Simulation summary

When F2 adsorbed on amorphous HfO2 with 6.7 F per nm² (coverage 0.84 per nm², reacted: split into 2 × F (on Hf), 1 F-F bond opened) is calculated with rev-vdW-DF2//r²SCAN+rVV10 (remark: not checked against measurements; one small patch, and a learned potential made the glass; the surface is metastable, as it has a lower form; other products may be lower), the energy of reactive adsorption from the gas phase, negative for exothermic adsorption is -3.61 eV.